Computed values

tetragonal NaBrF [I4/mmm, #139] (lattice parameters set to NaClF values) was studied in DFT (PBEsol), where its computed minimum direct band gap equals 1.079 eV.
monoclinic Ta2InSe2S2 [Cc, #9] (ordering with Cc symmetry, 57% of pairs unlike) was studied in PET-OMat-S (machine-learned potential), where its energy relative to the ordered Imm2 structure equals 5.722 meV per atom.